Simulation summary

Ga7As2Sb5 (space group I-4m2), neutral Sb vacancy (site 2 of 3), 28-atom cell
functional: r²SCAN
average outward displacement of the defect's nearest neighbors: -0.271 Å
maximum displacement of a host atom from its unrelaxed position: 0.277 Å

Ga2Pt9Y (space group #123), neutral Pt vacancy (site 1 of 4), 24-atom cell
functional: r²SCAN
average outward displacement of the defect's nearest neighbors: -0.001 Å
maximum displacement of a host atom from its unrelaxed position: 0.014 Å

Pt2TiS2Se4 (space group #164), neutral Se antisite on the S site, 36-atom cell
functional: r2SCAN+D3(BJ)
average outward displacement of the defect's nearest neighbors: 0.050 Å
maximum displacement of a host atom from its unrelaxed position: 0.114 Å

Zn2CdMgO4 (space group #121), neutral Cd vacancy, 32-atom cell
functional: HSE06
remark: doubtful: the cell, or its vacuum, may be too small for this result
average outward displacement of the defect's nearest neighbors: 0.307 Å
maximum displacement of a host atom from its unrelaxed position: 0.311 Å

NiMo2Ti3 (space group #123), neutral Mo vacancy, 24-atom cell
functional: r²SCAN
remark: doubtful: the result may have an error that comes from the set-up or the analysis
average outward displacement of the defect's nearest neighbors: -0.002 Å

Na2SO3 (space group P-3), neutral S vacancy, 36-atom cell
functional: r²SCAN
average outward displacement of the defect's nearest neighbors: -0.150 Å
maximum displacement of a host atom from its unrelaxed position: 0.285 Å

GaIn5P3As3 (space group #8), neutral Ga antisite on the P site (site 1 of 3), 36-atom cell
functional: r²SCAN
average outward displacement of the defect's nearest neighbors: 0.040 Å
maximum displacement of a host atom from its unrelaxed position: 0.072 Å

NiSiP2 (space group #115), neutral Ni vacancy, 32-atom cell
functional: r²SCAN
average outward displacement of the defect's nearest neighbors: -0.003 Å
maximum displacement of a host atom from its unrelaxed position: 0.034 Å

AuPd2 (space group #139), neutral Au antisite on the Pd site, 27-atom cell
functional: r²SCAN
average outward displacement of the defect's nearest neighbors: 0.014 Å
maximum displacement of a host atom from its unrelaxed position: 0.018 Å

NiKRb2F6 (space group #225), neutral Rb antisite on the K site, 40-atom cell
functional: r²SCAN
average outward displacement of the defect's nearest neighbors: 0.089 Å
maximum displacement of a host atom from its unrelaxed position: 0.089 Å

ZnCaSrPAs (space group #36), neutral P vacancy, 30-atom cell
functional: r²SCAN
average outward displacement of the defect's nearest neighbors: -0.003 Å
maximum displacement of a host atom from its unrelaxed position: 0.252 Å

LaCsTe2 (space group #166), neutral Te vacancy, 28-atom cell
functional: r²SCAN
average outward displacement of the defect's nearest neighbors: 0.146 Å
maximum displacement of a host atom from its unrelaxed position: 0.146 Å

ZnCd3Te4 (space group #6), neutral Cd vacancy (site 1 of 3), 32-atom cell
functional: r²SCAN
average outward displacement of the defect's nearest neighbors: -0.267 Å
maximum displacement of a host atom from its unrelaxed position: 0.287 Å

Ti4CaO8 (space group #166), neutral O vacancy (site 1 of 2), 26-atom cell
functional: r²SCAN
average outward displacement of the defect's nearest neighbors: 0.027 Å
maximum displacement of a host atom from its unrelaxed position: 0.099 Å

BaCu4Se3 (space group Cmcm), neutral Se vacancy (3-fold site), 32-atom cell
functional: r²SCAN
average outward displacement of the defect's nearest neighbors: -0.160 Å
maximum displacement of a host atom from its unrelaxed position: 0.284 Å

Sr3SbBr3 (space group Pm-3m), neutral Sb-on-Br antisite, 28-atom cell
functional: r²SCAN
average outward displacement of the defect's nearest neighbors: 0.095 Å
maximum displacement of a host atom from its unrelaxed position: 0.095 Å